Computed values

Q: What does r²SCAN with HSE06 band edges give for a missing Se atom (V_Se) in yttrium copper selenide YCuSe2 (C2/m) (4i site at (0.38, 0, 0.71), under the growth conditions most favorable for the defect) (remark: further charges may be stable)?
A: The defect formation energy ΔHD,q (q = +2, EF = EV) is 1.66 eV, the defect formation energy ΔHD,q (q = +1, EF = EV) is 2.56 eV and the defect formation energy ΔHD,q (q = 0, EF = EV) is 3.24 eV.